First-principles data

LAK with a full core hole on r²SCAN geometries run on amorphous indium gallium oxide with an atomic In:Ga ratio of 1:1, O atom (neighbours Ga at 1.81 Å (which has 4 O), In at 2.06 Å (6 O), In at 2.30 Å (6 O); 2.9 Å from the defect) at an O vacancy (charge 0; the missing O was bonded to 1 In and 2 Ga; nearest metals Ga at 1.6 Å, In at 2.2 Å, Ga at 3.1 Å, Ga at 3.7 Å and In at 3.8 Å), spectrum broadened by 1 eV, photon energies calibrated using the experimental ZnO peak (remark: not checked against measurements; a learned potential made the glass) finished: O K-edge XAS peak cross-section (1st of 3 peaks) = 1.35 Mb, O K-edge XAS peak cross-section (peak 2 of 3) = 0.80 Mb, photoabsorption cross-section σ at the 3rd of 3 O K-edge peaks = 0.41 Mb
LAK with a full core hole on r²SCAN geometries run on In2O3 in the amorphous phase, mean spectrum of 8 random O atoms, defect-free quenched configuration #2, spectral broadening 1 eV, measured ZnO peak used as the energy calibration standard (remark: not checked against measurements; a learned potential made the glass) finished: O K-edge XAS peak cross-section (1st of 2 peaks) = 0.88 Mb, O K-edge XAS peak cross-section (peak 2 of 2) = 0.75 Mb
r²SCAN with a full core hole run on amorphous multicomponent oxide with In, Ga and Zn cations in a mole ratio of 1:3:2, O atom (neighbours Ga at 1.86 Å (which has 4 O), Ga at 1.94 Å (4 O), Zn at 2.17 Å (5 O), In at 2.20 Å (5 O)), defect-free quenched configuration #2, spectral broadening 1 eV, measured ZnO peak used as the energy calibration standard (remark: not checked against measurements; a learned potential made the glass) finished: O K-edge XAS peak cross-section (1st of 3 peaks) = 1.15 Mb, O K-edge XAS peak cross-section (peak 2 of 3) = 1.03 Mb, photoabsorption cross-section σ at the 3rd of 3 O K-edge peaks = 1.09 Mb
LAK with a full core hole on r²SCAN geometries run on amorphous indium zinc oxide with an atomic In:Zn ratio of 1:3, O atom (neighbours Zn at 1.91 Å (which has 3 O), Zn at 2.01 Å (4 O), Zn at 2.08 Å (4 O), Zn at 2.11 Å (4 O), Zn at 2.47 Å (5 O)), defect-free quenched configuration #3, spectral broadening 1 eV, measured ZnO peak used as the energy calibration standard (remark: not checked against measurements; a learned potential made the glass) finished: O K-edge XAS peak cross-section (1st of 3 peaks) = 1.11 Mb, O K-edge XAS peak cross-section (peak 2 of 3) = 0.48 Mb, photoabsorption cross-section σ at the 3rd of 3 O K-edge peaks = 0.40 Mb
LAK with a full core hole on r²SCAN geometries run on amorphous multicomponent oxide with In, Ga and Zn cations in a mole ratio of 1:3:6, O atom (neighbours Ga at 1.84 Å (which has 4 O), Zn at 1.94 Å (5 O), Zn at 2.31 Å (5 O), In at 2.34 Å (6 O)), defect-free quenched configuration #1, spectral broadening 1 eV, measured ZnO peak used as the energy calibration standard (remark: not checked against measurements; a learned potential made the glass) finished: O K-edge XAS peak cross-section (1st of 5 peaks) = 0.97 Mb, O K-edge XAS peak cross-section (peak 2 of 5) = 0.85 Mb, photoabsorption cross-section σ at the 3rd of 5 O K-edge peaks = 0.66 Mb, photoabsorption cross-section σ at O K-edge peak 4 of 5 = 0.64 Mb, photoabsorption cross-section σ at O K-edge peak 5 of 5 = 0.47 Mb
r²SCAN with half a core hole run on amorphous In-Ga-Zn oxide (In:Ga:Zn = 5:1:3), O atom (neighbours Zn at 1.88 Å (which has 4 O), Zn at 1.91 Å (4 O), In at 2.07 Å (5 O); 3.73 Å from the defect) at an O vacancy (charge 0; the missing O was bonded to 3 In; nearest metals In at 2.0 Å, Zn at 2.2 Å, In at 2.4 Å, In at 2.5 Å and In at 2.9 Å), 1 eV broadening, energy scale calibrated to ZnO's measured peak (remark: not checked against measurements; a learned potential made the glass; the structure isn't a minimum in HSE06; it may ionize in a larger cell) finished: O K-edge XAS peak cross-section (1st of 2 peaks) = 1.18 Mb, O K-edge XAS peak cross-section (peak 2 of 2) = 0.84 Mb
r²SCAN with half a core hole run on InGaZnO4 in the amorphous phase, O atom (neighbours Ga at 1.84 Å (which has 5 O), Ga at 1.85 Å (4 O), Zn at 1.91 Å (4 O)), defect-free quenched configuration #7, spectral broadening 1 eV, measured ZnO peak used as the energy calibration standard (remark: not checked against measurements; a learned potential made the glass) finished: O K-edge XAS peak cross-section (1st of 2 peaks) = 1.24 Mb, O K-edge XAS peak cross-section (peak 2 of 2) = 1.67 Mb
r²SCAN with a full core hole run on amorphous indium zinc oxide with an atomic In:Zn ratio of 1:1, O atom (neighbours Zn at 1.97 Å (which has 4 O), In at 2.17 Å (6 O), In at 2.17 Å (6 O), In at 2.22 Å (5 O)), defect-free quenched configuration #3, spectral broadening 1 eV, measured ZnO peak used as the energy calibration standard (remark: not checked against measurements; a learned potential made the glass) finished: O K-edge XAS peak cross-section (1st of 2 peaks) = 0.93 Mb, O K-edge XAS peak cross-section (peak 2 of 2) = 0.81 Mb
r²SCAN with half a core hole run on amorphous multicomponent oxide with In, Ga and Zn cations in a mole ratio of 10:1:1, O atom (neighbours Zn at 1.97 Å (which has 4 O), In at 2.13 Å (6 O), Ga at 2.15 Å (5 O), In at 2.21 Å (5 O)), defect-free quenched configuration #2, spectral broadening 1 eV, measured ZnO peak used as the energy calibration standard (remark: not checked against measurements; a learned potential made the glass) finished: O K-edge XAS peak cross-section (1st of 3 peaks) = 1.16 Mb, O K-edge XAS peak cross-section (peak 2 of 3) = 1.00 Mb, photoabsorption cross-section σ at the 3rd of 3 O K-edge peaks = 0.87 Mb
r²SCAN with a full core hole run on amorphous multicomponent oxide with In, Ga and Zn cations in a mole ratio of 5:1:6, O atom (neighbours Zn at 1.97 Å (which has 4 O), Zn at 1.97 Å (4 O), In at 2.08 Å (5 O), Zn at 2.19 Å (5 O)), defect-free quenched configuration #2, spectral broadening 1 eV, measured ZnO peak used as the energy calibration standard (remark: not checked against measurements; a learned potential made the glass) finished: O K-edge XAS peak cross-section (1st of 4 peaks) = 0.83 Mb, O K-edge XAS peak cross-section (peak 2 of 4) = 0.87 Mb, photoabsorption cross-section σ at the 3rd of 4 O K-edge peaks = 0.52 Mb, photoabsorption cross-section σ at O K-edge peak 4 of 4 = 0.36 Mb
r²SCAN with half a core hole run on amorphous multicomponent oxide with In, Ga and Zn cations in a mole ratio of 2:1:2, O atom (neighbours Ga at 1.85 Å (which has 4 O), Ga at 1.93 Å (5 O), In at 2.23 Å (5 O); 2.57 Å from the defect) at an O vacancy (charge 0; the missing O was bonded to 1 In, 1 Ga and 1 Zn; nearest metals Zn at 1.7 Å, In at 1.8 Å, Ga at 2.4 Å, Zn at 2.9 Å and In at 3.2 Å), spectrum broadened by 1 eV, photon energies calibrated using the experimental ZnO peak (remark: not checked against measurements; a learned potential made the glass) finished: O K-edge XAS peak cross-section (1st of 4 peaks) = 1.22 Mb, O K-edge XAS peak cross-section (peak 2 of 4) = 0.95 Mb, photoabsorption cross-section σ at the 3rd of 4 O K-edge peaks = 0.67 Mb, photoabsorption cross-section σ at O K-edge peak 4 of 4 = 0.62 Mb
r²SCAN with a full core hole run on amorphous multicomponent oxide with In, Ga and Zn cations in a mole ratio of 1:1:4, O atom (of a hydroxyl; neighbours Zn at 2.05 Å (which has 4 O), Zn at 2.05 Å (4 O), Zn at 2.15 Å (4 O); H at 0.987 Å; 0.99 Å from the defect) at interstitial H (charge +1; as a hydroxyl; nearest metals Zn at 2.5 Å, Zn at 2.5 Å, Zn at 2.6 Å, Zn at 2.7 Å and Ga at 3.2 Å), spectrum broadened by 1 eV, photon energies calibrated using the experimental ZnO peak (remark: not checked against measurements; a learned potential made the glass) finished: O K-edge XAS peak cross-section (1st of 3 peaks) = 1.27 Mb, O K-edge XAS peak cross-section (peak 2 of 3) = 1.52 Mb, photoabsorption cross-section σ at the 3rd of 3 O K-edge peaks = 0.44 Mb